## MgLaRhSi2 (I-4m2), bismuth dopant on a silicon site, site fraction 1/10
HSE06 hybrid DFT results
D(E) averaged from about 0.4 eV below to about 0.4 eV above E_F: 0.309 states/eV per atom

## PbHfO3 (lead hafnate) (P21/m), (010) surface, 6.9 Å thin film
LAK results
E_vac − E_VBM: 5.74 eV

## MnFe8 (I4/mmm)
PET-OMat-S (machine-learned potential) results
ΔH_f: 0.02 eV/atom

## Pd6InSb (P-6m2)
PBEsol+DMFT results
largest long-lived d-shell local moment in the paramagnetic state: 0.014 μB
largest instantaneous d-shell magnetic moment: 0.679 μB

## CsScHgF6 (P312), oxygen dopant on a fluorine site, 16.7% O doping
HSE06 hybrid DFT results
remark: doubtful
unit-cell edge length a: 5.990 angstrom
d_avg (doped site to nearest atom): 2.058 angstrom
volume change per atom: 2.441 %

## Mg2ZrRh4Ge (P4/mmm), hafnium dopant on a zirconium site, site fraction 1/4
GGA-PBEsol results
substitution energy E_sub: -0.28 eV

## Sr2TaNbO6 (P4/mmm), neutral Ta interstitial, 30-atom cell
GGA-PBEsol results
D(E) averaged from about 0.4 eV below to about 0.4 eV above E_F: 0.275 states/eV per atom

## (110)-oriented Co3Al surface (Fm-3m), 4.0 Å thin film
GGA-PBEsol results
D(E) averaged from about 0.2 eV below to about 0.2 eV above E_F: 1.182 states/eV per atom
DOS spin polarization near E_F: -55.24 %
largest local magnetic moment (spin contribution): 1.785 μB